Computed values

Calculations on ordered MgSe0.5Te0.5 (Pmn21, no. 31) (Pm-ordered, unlike-pair fraction 50%) with HSE yield a volume per atom of 30 Å³/atom. Calculations on Rb2PbBr4 (C2/m, no. 12) (keeping the Rb2PbI4 lattice) with mTASK yield a calculated E_g (direct) of 4.517 eV. With r2SCAN+rVV10, we obtain for omega-phase titanium an electronic density of states near the Fermi level (within about 0.2 eV) of 0.831 states/eV per atom and an average electron speed at the Fermi level of 2.155 10⁵ m/s. Calculations on CaPb2Zr3O9 (Cmmm) (at 4.5 GPa) with r²SCAN yield a calculated bandgap energy of 3.4 eV. Calculations on Sb2AlP2As (I4/mmm) with GGA-PBEsol yield a volume per atom of 20 Å³/atom. Calculations on Cr4Al11 (P-1, no. 2) (at 4 GPa) with r²SCAN (remark: doubtful: the cells may differ in a second way, such as a distortion that only some of them made, so their differences needn't come from the stated change) yield a volume per atom of 14 Å³/atom. With HLE16, we obtain for C2H8CdN2O4Te2 (P21/c, no. 14) (at 8 GPa) an effective mass of electrons of 1.20 m0. Calculations on Zr3HfSe2Te6 (P2/m, no. 10) (biaxial ε_∥ = -2.4%, (010) plane) with r2SCAN+rVV10 yield a largest Te–ligand distance in the first coordination shell of 2.924 Å and an out-of-plane strain normal to (010) of 0.842 %.